Simulation summary

Crystal	Functional	Remark	Shortest distance to an Ir atom at the transition state of the lowest-barrier hop [Å]	h_TS of the easiest hop (zero at the clean surface's outermost atom) [Å]	Bader partial charge at the lowest-barrier hop's transition state [e]	abs(m_s) of the adatom from Hirshfeld partitioning, saddle point of the lowest-barrier hop [Bohr magnetons]
a single Ir adatom on Ir(111) with Ge in a quarter of its top layer	r2SCAN+rVV10	the added element's arrangement is assumed	2.40	1.68	-0.15	1.07